crystal; case; method; remark; result
H-terminated Si(100)-(2×1) (one H per dimer atom); "band of the rock of CH3 bonded to O (mixed with the O-C stretch of CH3 bonded to O; 2 modes per cell) at the reacting site after the step Si-H* + Hf(MeCp)2Me(OMe) → Si-Hf(MeCp)2(OMe)* + CH4, cell area 1.2 nm²"; r2SCAN+rVV10; "not checked against measurements; the product may have lower forms"; per-cell infrared absorption intensity for light polarized normal to the surface 4.7 km/mol
hydroxyl-terminated monoclinic HfO2(-111) with 2.3 terminal and 2.3 bridged OH per nm²; "band of the bend of OH bonded to two Hf (the higher in wavenumber of 2 such; one mode per cell) at the reacting site before the step OH* + MeSO3H → O3SMe* + H2O, cell area 1.3 nm²"; r2SCAN+rVV10; not checked against measurements; per-cell infrared absorption intensity for light polarized normal to the surface 0.4 km/mol
clean p(2×2)-reconstructed Ge(100) surface with asymmetric dimers; band of the Ge-N stretch of N bonded to two C and Ge (one mode per cell) at the reacting site after the step SiMe3(NMe2) → SiMe3* + NMe2*, cell area 1.3 nm²; rev-vdW-DF2; "not checked against measurements; the product may have lower forms"; per-cell infrared absorption intensity for light polarized normal to the surface 3.1 km/mol
(NH2 + H)/AlN(10-10) at full coverage (one NH2 atop each surface Al, one H atop each surface N); "band of the Al-N stretch of NH2 bonded to Al and Mo (mixed with the wag of NH2 bonded to Al; 2 modes per cell) at the reacting site after the step N-H* + MoO2Cl2 → N-MoO2Cl* + HCl, cell area 0.9 nm²"; DFT (PBEsol); "not checked against measurements; the product may have lower forms; less sure, as it couples to atoms that were held; rough, from few k-points"; in-plane IR intensity per cell (x + y) 140 km/mol
amorphous SiO2 with 4.1 OH per nm²; "band of the symmetric C-H stretch of CH3 bonded to O (the lower in wavenumber of 2 such; one mode per cell) at the reacting site after the step O-H* + O-Hf(OMe)3* → (O)2Hf(OMe)2* + MeOH (earlier: Hf(OMe)4 monomer binds at O-H and loses OMe as MeOH), 1.5 nm² cell"; DFT (PBEsol); "not checked against measurements; one small patch, and a learned potential made the glass; the product may have lower forms"; per-cell infrared absorption intensity for light polarized normal to the surface 7.1 km/mol
clean Mo(110); band of the antisymmetric Mo-O stretch of O bonded to C and three Mo (one mode per cell) at the reacting site before the step OMe* → H2C=O* + H* (earlier: OMe is adsorbed alone), cell area 1.1 nm²; r2SCAN+rVV10; not checked against measurements; per-cell infrared absorption intensity for light polarized normal to the surface 0.0 km/mol
hydroxylated α-Al2O3(0001) (15.3 bridging OH/nm²); "band of the O-H stretch of weakly hydrogen-bonded OH bonded to two Al (the lower in wavenumber of 2 such; one mode per cell) at the reacting site before the step O-SiMe3* + ZnEt2 → O-ZnEt* + SiMe3Et (earlier: SiMe3(NMe2) binds at O-H and loses NMe2 as HNMe2), cell area 1.4 nm²"; r2SCAN+rVV10; not checked against measurements; per-cell infrared absorption intensity for light polarized normal to the surface 14 km/mol
mixed adlayer of H2S, SH and H on sphalerite-structure ZnS(110), formed by adsorbing one molecule per top-layer Zn and dissociating a third of the molecules; "band of the wag of SH2 bonded to Zn (mixed with the rock of SH2 bonded to Zn; the higher in wavenumber of 2 such; one mode per cell) at the reacting site before the step S-H* + HfCl4 → S-HfCl3* + HCl, cell area 1.2 nm²"; DFT (PBEsol); not checked against measurements; per-cell infrared absorption intensity for light polarized normal to the surface 0.0 km/mol
InGaZnO4 (amorphous, surface OH: 6.9 nm⁻²); "band of the bend of OH bonded to In and Zr (the 3rd highest in wavenumber of 3 such; one mode per cell) at the reacting site after the step O-ZrCl3* + H2O → O-ZrCl2(OH)* + HCl (earlier: ZrCl4 binds at O-H and loses Cl as HCl), cell area 1.2 nm²"; DFT (PBEsol); "not checked against measurements; one small patch, and a learned potential made the glass; other bonds also changed, which the equation doesn't show; the product may have lower forms"; per-cell infrared absorption intensity for light polarized normal to the surface 14 km/mol
β-Si3N4(0001) with 6.0 OH/nm² and 6.0 NH/nm²; "band of the bend of NH bonded to two Si (the higher in wavenumber of 2 such; 2 modes per cell) at the reacting site before the step O-H* + HfCl4 → O-HfCl3* + HCl, cell area 1.5 nm²"; rev-vdW-DF2; not checked against measurements; per-cell infrared absorption intensity for light polarized normal to the surface 30 km/mol
bare Ir(111); band of the Ir-H stretch of IrH bonded to 9 Ir (one mode per cell) at the reacting site before the step Br* + H* → HBr (earlier: HBr dissociates at a bond to H), 1.0 nm² cell; DFT (PBEsol); not checked against measurements; per-cell infrared absorption intensity for light polarized normal to the surface 0.3 km/mol
Ru(0001) covered by a quarter monolayer of hcp-hollow O in a (2×2) structure; band of the antisymmetric W-F stretch of F bonded to Ru and W (one mode per cell) at the reacting site after the step WF6 → WF5* + F*, cell area 1.0 nm²; r2SCAN+rVV10; "not checked against measurements; the product may have lower forms"; per-cell infrared absorption intensity for light polarized normal to the surface 1.4 km/mol